Task: estimate the MACE-MPA-0 (machine-learned potential) result for As1 Se2 Tl1 (#160).
Answer: elastic stiffness coefficient c<sub>44</sub> 13.45 GPa, Poisson's ratio ν<sub>H</sub> in the Hill approximation 0.290, longitudinal wave speed c<sub>L</sub> in a polycrystal 2.637 km s⁻¹, speed of sound (shear waves, polycrystal) 1.435 km s⁻¹ and θ<sub>D</sub> from the mean sound velocity 159.3 K

Q: What does PET-OMat-S (machine-learned potential) give for Zr<sub>6</sub>ZnP<sub>2</sub> (P-62m)?
A: The elastic stiffness coefficient c<sub>44</sub> is 65.02 GPa, the Poisson's ratio ν<sub>H</sub> in the Hill approximation is 0.312, the longitudinal wave speed c<sub>L</sub> in a polycrystal is 5.453 km s⁻¹, the speed of sound (shear waves, polycrystal) is 2.849 km s⁻¹ and the θ<sub>D</sub> from the mean sound velocity is 354.1 K.

Q: What does MACE-MPA-0 (machine-learned potential) give for Cs4BeSb2 (R-3m)?
A: The elastic stiffness coefficient c<sub>44</sub> is 3.83 GPa, the Poisson's ratio ν<sub>H</sub> in the Hill approximation is 0.363, the longitudinal wave speed c<sub>L</sub> in a polycrystal is 2.145 km s⁻¹, the speed of sound (shear waves, polycrystal) is 0.996 km s⁻¹ and the θ<sub>D</sub> from the mean sound velocity is 90.99 K.

Q: What does MACE-MPA-0 (machine-learned potential) give for Li<sub>5</sub>Ni (P-62m)?
A: The elastic stiffness coefficient c<sub>44</sub> is 10.84 GPa, the Poisson's ratio ν<sub>H</sub> in the Hill approximation is 0.350, the longitudinal wave speed c<sub>L</sub> in a polycrystal is 4.847 km s⁻¹, the speed of sound (shear waves, polycrystal) is 2.329 km s⁻¹ and the θ<sub>D</sub> from the mean sound velocity is 310.8 K.

Task: estimate the SevenNet-0 (machine-learned potential) result for Mg3ZrIr4 (P4/mmm).
Answer: elastic stiffness coefficient c<sub>44</sub> 53.68 GPa, Poisson's ratio ν<sub>H</sub> in the Hill approximation 0.383, longitudinal wave speed c<sub>L</sub> in a polycrystal 3.967 km s⁻¹, speed of sound (shear waves, polycrystal) 1.727 km s⁻¹ and θ<sub>D</sub> from the mean sound velocity 229.7 K

Task: estimate the MACE-MPA-0 (machine-learned potential) result for Cu<sub>2</sub>SnGeP<sub>4</sub> (I-4).
Answer: elastic stiffness coefficient c<sub>44</sub> 32.91 GPa and Poisson's ratio ν<sub>H</sub> in the Hill approximation 0.335

Task: estimate the PET-OMat-S (machine-learned potential) result for Ag2ZnSiS4 (I-42m).
Answer: elastic stiffness coefficient c<sub>44</sub> 29.71 GPa, Poisson's ratio ν<sub>H</sub> in the Hill approximation 0.330, longitudinal wave speed c<sub>L</sub> in a polycrystal 4.658 km s⁻¹, speed of sound (shear waves, polycrystal) 2.345 km s⁻¹ and θ<sub>D</sub> from the mean sound velocity 282.5 K

Task: estimate the MACE-MPA-0 (machine-learned potential) result for Sc<sub>6</sub>Sn<sub>2</sub>C (P-3m1).
Answer: elastic stiffness coefficient c<sub>44</sub> 31.24 GPa, Poisson's ratio ν<sub>H</sub> in the Hill approximation 0.204, longitudinal wave speed c<sub>L</sub> in a polycrystal 4.960 km s⁻¹, speed of sound (shear waves, polycrystal) 3.025 km s⁻¹ and θ<sub>D</sub> from the mean sound velocity 361.7 K

Task: estimate the PET-OMat-S+D3(BJ) (machine-learned potential) result for InGa<sub>7</sub>Sb<sub>8</sub> (R3m).
Answer: elastic stiffness coefficient c<sub>44</sub> 24.27 GPa, Poisson's ratio ν<sub>H</sub> in the Hill approximation 0.261, Vickers hardness (empirical model) 4.067 GPa, longitudinal wave speed c<sub>L</sub> in a polycrystal 3.877 km s⁻¹, speed of sound (shear waves, polycrystal) 2.206 km s⁻¹ and θ<sub>D</sub> from the mean sound velocity 236.1 K

Task: estimate the PET-OMAD-S (machine-learned potential) result for SrMgAg (P4/nmm).
Answer: elastic stiffness coefficient c<sub>44</sub> 17.59 GPa, Poisson's ratio ν<sub>H</sub> in the Hill approximation 0.295, longitudinal wave speed c<sub>L</sub> in a polycrystal 3.320 km s⁻¹, speed of sound (shear waves, polycrystal) 1.792 km s⁻¹ and θ<sub>D</sub> from the mean sound velocity 197.3 K

Q: What does PET-MAD-S 1.6 (machine-learned potential) give for Sr<sub>2</sub>PdZnN (P4/mmm)?
A: The elastic stiffness coefficient c<sub>44</sub> is 33.89 GPa, the Poisson's ratio ν<sub>H</sub> in the Hill approximation is 0.257, the longitudinal wave speed c<sub>L</sub> in a polycrystal is 4.452 km s⁻¹, the speed of sound (shear waves, polycrystal) is 2.547 km s⁻¹ and the θ<sub>D</sub> from the mean sound velocity is 302.8 K.

Q: What does HSE give for AlPdNiIn (F-43m)?
A: The elastic stiffness coefficient c<sub>44</sub> is 41.40 GPa, the Poisson's ratio ν<sub>H</sub> in the Hill approximation is 0.400, the longitudinal wave speed c<sub>L</sub> in a polycrystal is 4.696 km s⁻¹, the speed of sound (shear waves, polycrystal) is 1.920 km s⁻¹ and the θ<sub>D</sub> from the mean sound velocity is 263.4 K.

Q: What does HSE give for MgScPdIn (F-43m)?
A: The elastic stiffness coefficient c<sub>44</sub> is 51.16 GPa and the Poisson's ratio ν<sub>H</sub> in the Hill approximation is 0.346.

Q: What does EAM (force field) give for Mo<sub>2</sub>Ni (I4/mcm)?
A: The elastic stiffness coefficient c<sub>44</sub> is 131.2 GPa, the Poisson's ratio ν<sub>H</sub> in the Hill approximation is 0.280, the longitudinal wave speed c<sub>L</sub> in a polycrystal is 6.548 km s⁻¹, the speed of sound (shear waves, polycrystal) is 3.620 km s⁻¹ and the θ<sub>D</sub> from the mean sound velocity is 496.0 K.

Q: What does SevenNet-0 (machine-learned potential) give for Ca<sub>2</sub>ScIO<sub>6</sub> (R3)?
A: The elastic stiffness coefficient c<sub>44</sub> is 26.81 GPa, the Poisson's ratio ν<sub>H</sub> in the Hill approximation is 0.321, the longitudinal wave speed c<sub>L</sub> in a polycrystal is 4.878 km s⁻¹, the speed of sound (shear waves, polycrystal) is 2.503 km s⁻¹ and the θ<sub>D</sub> from the mean sound velocity is 344.9 K.

Task: estimate the PET-OMat-S (machine-learned potential) result for RuCd<sub>2</sub> (I4/mcm).
Answer: elastic stiffness coefficient c<sub>44</sub> 24.40 GPa, highest Γ-point phonon frequency of the simulation cell 254.5 cm⁻¹ and Poisson's ratio ν<sub>H</sub> in the Hill approximation 0.369

Task: estimate the MACE-MPA-0 (machine-learned potential) result for YCoBN (P4/nmm).
Answer: elastic stiffness coefficient c<sub>44</sub> 99.07 GPa, Poisson's ratio ν<sub>H</sub> in the Hill approximation 0.274, longitudinal wave speed c<sub>L</sub> in a polycrystal 7.158 km s⁻¹, speed of sound (shear waves, polycrystal) 3.993 km s⁻¹ and θ<sub>D</sub> from the mean sound velocity 591.5 K

Q: What does SevenNet-0 (machine-learned potential) give for Ti<sub>3</sub>Cr<sub>2</sub> (R-3m) (remark: doubtful: it relaxed to a cell whose proportions differ from the given one's by over 8%)?
A: The elastic stiffness coefficient c<sub>44</sub> is 13.91 GPa, the Poisson's ratio ν<sub>H</sub> in the Hill approximation is 0.417, the longitudinal wave speed c<sub>L</sub> in a polycrystal is 5.242 km s⁻¹, the speed of sound (shear waves, polycrystal) is 1.979 km s⁻¹ and the θ<sub>D</sub> from the mean sound velocity is 274.0 K.

Q: What does PET-OMAD-S (machine-learned potential) give for ScZrV<sub>2</sub>As<sub>2</sub> (I4mm)?
A: The elastic stiffness coefficient c<sub>44</sub> is 81.18 GPa, the Poisson's ratio ν<sub>H</sub> in the Hill approximation is 0.305, the longitudinal wave speed c<sub>L</sub> in a polycrystal is 5.803 km s⁻¹, the speed of sound (shear waves, polycrystal) is 3.072 km s⁻¹ and the θ<sub>D</sub> from the mean sound velocity is 405.0 K.

Q: What does GGA-PBEsol give for AgLaYAl (F-43m)?
A: The elastic stiffness coefficient c<sub>44</sub> is 32.07 GPa, the direction-averaged Drude plasma frequency is 1.894 eV, the direction-averaged resistivity scaling figure of merit (ρ<sub>0λ</sub>) is 32.45 10⁻¹⁶ Ω m², the Poisson's ratio ν<sub>H</sub> in the Hill approximation is 0.348, the longitudinal wave speed c<sub>L</sub> in a polycrystal is 3.858 km s⁻¹ and the speed of sound (shear waves, polycrystal) is 1.865 km s⁻¹.

Task: estimate the PET-OMAD-S (machine-learned potential) result for Al<sub>6</sub>N<sub>4</sub>PAs (P3m1).
Answer: elastic stiffness coefficient c<sub>44</sub> 29.77 GPa, Poisson's ratio ν<sub>H</sub> in the Hill approximation 0.359, Vickers hardness (empirical model) 5.713 GPa, longitudinal wave speed c<sub>L</sub> in a polycrystal 7.162 km s⁻¹, speed of sound (shear waves, polycrystal) 3.362 km s⁻¹ and θ<sub>D</sub> from the mean sound velocity 474.5 K

Task: estimate the SevenNet-0 (machine-learned potential) result for VAg<sub>2</sub> (P6/mmm) (remark: not the ground state).
Answer: elastic stiffness coefficient c<sub>44</sub> 14.26 GPa, Poisson's ratio ν<sub>H</sub> in the Hill approximation 0.365, longitudinal wave speed c<sub>L</sub> in a polycrystal 4.421 km s⁻¹, speed of sound (shear waves, polycrystal) 2.037 km s⁻¹ and θ<sub>D</sub> from the mean sound velocity 267.0 K

Q: What does PET-OMAD-S (machine-learned potential) give for Lu4C2SSe (P-6m2)?
A: The elastic stiffness coefficient c<sub>44</sub> is 75.43 GPa, the Poisson's ratio ν<sub>H</sub> in the Hill approximation is 0.221, the longitudinal wave speed c<sub>L</sub> in a polycrystal is 4.388 km s⁻¹, the speed of sound (shear waves, polycrystal) is 2.625 km s⁻¹ and the θ<sub>D</sub> from the mean sound velocity is 333.7 K.

Task: estimate the GGA-PBEsol result for BaBi<sub>2</sub>S<sub>6</sub> (P-31m).
Answer: elastic stiffness coefficient c<sub>44</sub> 11.45 GPa, highest Γ-point phonon frequency of the simulation cell 289.7 cm⁻¹, Poisson's ratio ν<sub>H</sub> in the Hill approximation 0.404, longitudinal wave speed c<sub>L</sub> in a polycrystal 3.047 km s⁻¹, speed of sound (shear waves, polycrystal) 1.222 km s⁻¹ and θ<sub>D</sub> from the mean sound velocity 133.8 K

Task: estimate the MACE-MPA-0 (machine-learned potential) result for CaAg<sub>2</sub>GeSi (I4mm).
Answer: elastic stiffness coefficient c<sub>44</sub> 28.62 GPa, Poisson's ratio ν<sub>H</sub> in the Hill approximation 0.319, longitudinal wave speed c<sub>L</sub> in a polycrystal 4.135 km s⁻¹, speed of sound (shear waves, polycrystal) 2.132 km s⁻¹ and θ<sub>D</sub> from the mean sound velocity 260.5 K

Q: What does PET-OMAD-S (machine-learned potential) give for ZrV2N (P4/nmm)?
A: The elastic stiffness coefficient c<sub>44</sub> is 30.27 GPa, the Poisson's ratio ν<sub>H</sub> in the Hill approximation is 0.345, the longitudinal wave speed c<sub>L</sub> in a polycrystal is 6.595 km s⁻¹, the speed of sound (shear waves, polycrystal) is 3.207 km s⁻¹ and the θ<sub>D</sub> from the mean sound velocity is 459.6 K.

Task: estimate the PET-OMAD-S (machine-learned potential) result for GeSiC<sub>2</sub> (R3m).
Answer: elastic stiffness coefficient c<sub>44</sub> 139.2 GPa, Poisson's ratio ν<sub>H</sub> in the Hill approximation 0.183, Vickers hardness (empirical model) 23.74 GPa, longitudinal wave speed c<sub>L</sub> in a polycrystal 9.319 km s⁻¹, speed of sound (shear waves, polycrystal) 5.806 km s⁻¹ and θ<sub>D</sub> from the mean sound velocity 853.8 K

Q: What does EAM (force field) give for ZrTaAg (P4/nmm)?
A: The elastic stiffness coefficient c<sub>44</sub> is 67.03 GPa, the Poisson's ratio ν<sub>H</sub> in the Hill approximation is 0.353, the longitudinal wave speed c<sub>L</sub> in a polycrystal is 4.154 km s⁻¹, the speed of sound (shear waves, polycrystal) is 1.982 km s⁻¹ and the θ<sub>D</sub> from the mean sound velocity is 246.4 K.

Q: What does vdW-DF2 give for Rb<sub>4</sub>ClBr<sub>3</sub> (Pm-3m)?
A: The elastic stiffness coefficient c<sub>44</sub> is 3.97 GPa, the Poisson's ratio ν<sub>H</sub> in the Hill approximation is 0.288, the longitudinal wave speed c<sub>L</sub> in a polycrystal is 2.853 km s⁻¹, the speed of sound (shear waves, polycrystal) is 1.557 km s⁻¹ and the θ<sub>D</sub> from the mean sound velocity is 149.3 K.

Q: What does SevenNet-0 (machine-learned potential) give for V<sub>3</sub>Ta<sub>2</sub>NbC<sub>6</sub> (P4mm)?
A: The elastic stiffness coefficient c<sub>44</sub> is 61.28 GPa, the Poisson's ratio ν<sub>H</sub> in the Hill approximation is 0.366, the longitudinal wave speed c<sub>L</sub> in a polycrystal is 6.967 km s⁻¹, the speed of sound (shear waves, polycrystal) is 3.204 km s⁻¹ and the θ<sub>D</sub> from the mean sound velocity is 494.9 K.

Task: estimate the PET-OMat-S (machine-learned potential) result for LaRh<sub>2</sub>In<sub>2</sub>B (P4/mmm).
Answer: elastic stiffness coefficient c<sub>44</sub> 51.73 GPa, Poisson's ratio ν<sub>H</sub> in the Hill approximation 0.311, longitudinal wave speed c<sub>L</sub> in a polycrystal 4.437 km s⁻¹, speed of sound (shear waves, polycrystal) 2.325 km s⁻¹ and θ<sub>D</sub> from the mean sound velocity 289.1 K

Task: estimate the EAM (force field) result for Co<sub>2</sub>Pt<sub>2</sub>CuAl (P4mm) (remark: doubtful: it relaxed to a cell whose proportions differ from the given one's by over 8%).
Answer: elastic stiffness coefficient c<sub>44</sub> 72.53 GPa, Poisson's ratio ν<sub>H</sub> in the Hill approximation 0.343, longitudinal wave speed c<sub>L</sub> in a polycrystal 4.197 km s⁻¹, speed of sound (shear waves, polycrystal) 2.049 km s⁻¹ and θ<sub>D</sub> from the mean sound velocity 289.7 K